- α-Ga₂O₃(0001), 9.1 Å thick film: PBE+D3(BJ) VBM depth below vacuum 7.08 eV
- B6P in R-3m, (0001) surface, 7.9 Å film: DFT-LDA VBM depth below vacuum 5.70 eV